TiY$_{5}$N$_{6}$ [C2/m] by r2SCAN => average net Bader charge per Y atom 1.91 e, average net Bader charge per Ti atom 1.96 e, average net Bader charge per N atom -1.92 e
C$_{14}$H$_{12}$CuN$_{8}$S$_{2}$ [C2/c] by r2SCAN+rVV10 => average net Bader charge per Cu atom 1.20 e, average net Bader charge per C atom 0.42 e, average net Bader charge per N atom -1.08 e, average net Bader charge per H atom 0.10 e, average net Bader charge per S atom 0.20 e
PbNa$_{2}$Br$_{4}$ [Cmmm] by r2SCAN+rVV10 => average net Bader charge per Na atom 0.88 e, average net Bader charge per Pb atom 1.16 e, average net Bader charge per Br atom -0.73 e
RaSb [P$\bar{6}$2m] by r2SCAN+rVV10 => average net Bader charge per Ra atom 1.33 e, average net Bader charge per Sb atom -1.33 e
Pd$_{8}$Mg$_{2}$Sb [C2/m] by r2SCAN => average net Bader charge per Mg atom 1.60 e, average net Bader charge per Pd atom -0.48 e, average net Bader charge per Sb atom 0.64 e
InNi$_{2}$SbO$_{6}$ [R3] by r2SCAN+U => average net Bader charge per Ni atom 1.32 e, average net Bader charge per In atom 2.00 e, average net Bader charge per Sb atom 3.02 e, average net Bader charge per O atom -1.28 e
RbSmC$_{2}$O$_{6}$ [C2/c] by r2SCAN => average net Bader charge per Rb atom 0.89 e, average net Bader charge per Sm atom 2.34 e, average net Bader charge per C atom 2.36 e, average net Bader charge per O atom -1.33 e
Nb4WGe3 [I4/mcm] by r2SCAN => average net Bader charge per Nb atom 0.81 e, average net Bader charge per W atom -0.01 e, average net Bader charge per Ge atom -1.08 e
PdNa$_{2}$O$_{2}$ [Immm] by r2SCAN => average net Bader charge per Na atom 0.85 e, average net Bader charge per Pd atom 0.63 e, average net Bader charge per O atom -1.17 e
CoIr5 [P-62m] by r2SCAN => average net Bader charge per Co atom 0.58 e, average net Bader charge per Ir atom -0.12 e
HfNiZn11 [C2/m] by r2SCAN => average net Bader charge per Hf atom 1.51 e, average net Bader charge per Ni atom -0.46 e, average net Bader charge per Zn atom -0.10 e
NbRh3In2 [P4/mmm] by r2SCAN => average net Bader charge per Nb atom 1.21 e, average net Bader charge per Rh atom -0.82 e, average net Bader charge per In atom 0.63 e